DFT results

- Ni-Cu-Sn compound Ni2CuSn [P3m1, no. 156]: MACE-MPA-0 (machine-learned potential) lowest optical phonon at the zone centre (negative if imaginary) 41.65 cm⁻¹
- SrCaAsBr [P4/mmm]: PET-MAD-S 1.6 (machine-learned potential) lowest optical phonon at the zone centre (negative if imaginary) 76.74 cm⁻¹
- 2H-CuInO2 [P63/mmc], -2.4% biaxial strain in the (0001) plane: LDA lowest optical phonon at the zone centre (negative if imaginary) 38.45 cm⁻¹
- tin silicide (SnSi5) [I-4m2, no. 119], lattice fixed to that of GeSi5: PBEsol (remark: doubtful: differences from other cells or methods may come from unequal k-meshes, smearings or other settings) lowest optical phonon at the zone centre (negative if imaginary) 64.11 cm⁻¹
- Ga4P2AsSb [Cm]: GFN1-xTB (tight binding) lowest optical phonon at the zone centre (negative if imaginary) 37.74 cm⁻¹
- HgZnSSe [P3m1, no. 156], (0001) plane strained biaxially by +1.6%: Stillinger-Weber (force field) lowest optical phonon at the zone centre (negative if imaginary) 39.23 cm⁻¹
- cubic CaTiO3 [Pm-3m, no. 221]: PET-OMAD-S+D3(BJ) (machine-learned potential) lowest optical phonon at the zone centre (negative if imaginary) -120.6 cm⁻¹
- trigonal Te [P3221, no. 154], uniaxial strain ∥ [0001]: +3.6%, transverse dimensions constant: PET-MAD-S 1.6 (machine-learned potential) lowest optical phonon at the zone centre (negative if imaginary) 76.03 cm⁻¹
- cubic K3Sb, at 1 GPa: LDA lowest optical phonon at the zone centre (negative if imaginary) 74.25 cm⁻¹
- CuAu-I ordered InGaAs2 [P-4m2]: LDA lowest optical phonon at the zone centre (negative if imaginary) 60.44 cm⁻¹
- Hf-Pd-Al compound HfPdAl [F-43m, no. 216], lattice fixed to that of HfAuAl: optB88-vdW lowest optical phonon at the zone centre (negative if imaginary) 152.7 cm⁻¹
- sodium mercury phosphide (NaHgP) [P63mc, no. 186]: PBEsol lowest optical phonon at the zone centre (negative if imaginary) 19.91 cm⁻¹